Calculated properties

Calculations on the Si(Hf)-Al(Hf) associate in o-HfO₂ (Pca2₁) (charge 0, spin 1/2, about C1 symmetry, nucleus: O with 1 Al at 1.95 Å and 2 Hf at 2.25 to 2.41 Å, with the most spin) with r2SCAN on HSE06 geometries (remark: a lower, rearranged state exists; the electron may be partly the host's own; in a test radical the isotropic part was over 25% off the all-electron value) yield a ¹⁷O isotropic hyperfine coupling constant of -91.1 MHz and a ¹⁷O dipolar hyperfine coupling T (A∥ = a_iso + 2T) of -109 MHz.
Calculations on the Oᵢ-Ga(In) associate in cubic In₂O₃ (charge +1, spin 1/2, on the In site with 6 O at a mean 2.19 Å, about C1 symmetry, nucleus: O with 1 O at 1.32 Å and 2 In at 2.23 Å, 1.32 Å from the atom with the most spin) with DD-PBE0 on HSE06 geometries yield a ¹⁷O isotropic hyperfine coupling constant of -32.0 MHz, a ¹⁷O dipolar hyperfine coupling T (A∥ = a_iso + 2T) of -65.5 MHz, a ¹⁷O quadrupole coupling constant of -14.4 MHz and an integrated spin magnetization in the atom's Voronoi volume of 0.362 electrons.
Calculations on Mn(Zr) in baddeleyite (ZrO₂) (charge -1, spin 2, about C1 symmetry, nucleus: O with 2 Zr at 2.00 to 2.08 Å and 1 Mn at 2.18 Å, 2.18 Å from the atom with the most spin) with HSE06 yield a ¹⁷O isotropic hyperfine coupling constant of -12.8 MHz, a ¹⁷O dipolar hyperfine coupling T (A∥ = a_iso + 2T) of -1.87 MHz, a ¹⁷O quadrupole coupling constant of -1.14 MHz, an asymmetry parameter of the electric-field-gradient (EFG) tensor of 0.35, an integrated spin magnetization in the atom's Voronoi volume of 0.058 electrons and an atomic s spin population ρs (PAW sphere) of 0.006 electrons.
Calculations on Os(Ga) in β-Ga₂O₃ (C2/m) (charge +1, spin 1, on the Ga site with 6 O at a mean 2.00 Å, about Cs symmetry, nucleus: O with 2 Ga at 1.86 to 1.97 Å and 1 Os at 1.99 Å, 1.99 Å from the atom with the most spin, mean of 2 alike) with r2SCAN on HSE06 geometries (remark: in a test radical the isotropic part was over 25% off the all-electron value) yield a ¹⁷O isotropic hyperfine coupling constant of -8.17 MHz and a ¹⁷O dipolar hyperfine coupling T (A∥ = a_iso + 2T) of -7.07 MHz.
With HSE06, we obtain for the Zr(Al)-Ca(Al) associate in α-Al₂O₃ (charge +1, spin 1/2, about C1 symmetry, nucleus: O with 3 Al at 1.86 to 1.93 Å, 1 O at 2.12 Å and 1 Ca at 2.13 Å, 2.12 Å from the atom with the most spin) a ¹⁷O isotropic hyperfine coupling constant of -70.6 MHz, a ¹⁷O dipolar hyperfine coupling T (A∥ = a_iso + 2T) of -71.8 MHz, a ¹⁷O quadrupole coupling constant of -6.60 MHz, an asymmetry parameter of the electric-field-gradient (EFG) tensor of 0.26, an integrated spin magnetization in the atom's Voronoi volume of 0.428 electrons and an atomic s spin population ρs (PAW sphere) of 0.011 electrons.
With DD-PBE0 on HSE06 geometries, we obtain for the Ti(Mg)-Al(Mg) associate in MgO (charge 0, spin 3/2, about C2v symmetry, nucleus: O with 1 Al at 1.91 Å, 4 Mg at 2.02 to 2.33 Å and 1 Ti at 2.23 Å, 2.23 Å from the atom with the most spin, mean of 2 alike) a ¹⁷O isotropic hyperfine coupling constant of -2.85 MHz, a ¹⁷O dipolar hyperfine coupling T (A∥ = a_iso + 2T) of 0.99 MHz, a ¹⁷O quadrupole coupling constant of -1.72 MHz and an integrated spin magnetization in the atom's Voronoi volume of 0.067 electrons.
With HSE06, we obtain for Co(Ti) in rutile TiO₂ (charge -1, spin 2, about D2h symmetry, nucleus: O with 3 Ti at 1.94 to 1.99 Å, 4.5 Å from the atom with the most spin, mean of 2 alike) (remark: the ground state is unsure) a ¹⁷O isotropic hyperfine coupling constant of -0.40 MHz, a ¹⁷O dipolar hyperfine coupling T (A∥ = a_iso + 2T) of -0.22 MHz, an integrated spin magnetization in the atom's Voronoi volume of 0.004 electrons and a Np↑ − Np↓ in the atom's PAW sphere of 0.002 electrons.
Calculations on Mg on Hf's site next to Y on Hf's site in HfZrO4 (Pc) (polar orthorhombic phase, Hf and Zr in alternate (001) planes, charge 0, spin 1/2, about C1 symmetry, nucleus: O with 2 Hf at 2.09 to 2.13 Å, 1 O at 2.17 Å and 1 Zr at 2.21 Å, 2.17 Å from the atom with the most spin) with PBEsol on HSE06 geometries (remark: a lower, rearranged state exists) yield a ¹⁷O isotropic hyperfine coupling constant of -40.3 MHz, a ¹⁷O dipolar hyperfine coupling T (A∥ = a_iso + 2T) of -57.2 MHz, a ¹⁷O quadrupole coupling constant of -4.94 MHz and an integrated spin magnetization in the atom's Voronoi volume of 0.365 electrons.
With DD-PBE0 on HSE06 geometries, we obtain for Cu(Hf) in HfSiO₄ (I4₁/amd) (charge 0, spin 3/2, about Cs symmetry, nucleus: O with 1 Si at 1.62 Å, 1 Cu at 2.18 Å and 1 Hf at 2.21 Å, 2.18 Å from the atom with the most spin, mean of 2 alike) (remark: a lower, rearranged state exists; the ground state is unsure) a ¹⁷O isotropic hyperfine coupling constant of -16.8 MHz, a ¹⁷O dipolar hyperfine coupling T (A∥ = a_iso + 2T) of -3.66 MHz, a ¹⁷O quadrupole coupling constant of 3.87 MHz and an integrated spin magnetization in the atom's Voronoi volume of 0.067 electrons.